DFT results

With AM05, we obtain for Sc<sub>5</sub>HfLi<sub>4</sub> intermetallic (P4/mmm) a DOS within ~0.2 eV of E<sub>F</sub> of 1.540 states/eV per atom.
Calculations on ScHfAl<sub>4</sub> intermetallic (F-43m) with HISS+SOC yield a DOS within ~0.2 eV of E<sub>F</sub> of 0.254 states/eV per atom.
Calculations on Sn3Ge12Si (R3m) (+0.8% biaxial strain in the (0001) plane) with HSE yield a calculated energy gap of 0.0 eV.
With GGA-PBEsol, we obtain for CdGa4P4S (R3m) (remark: without LO-TO splitting) a highest phonon wavenumber at q = 0 (without LO–TO splitting) of 376 1/cm.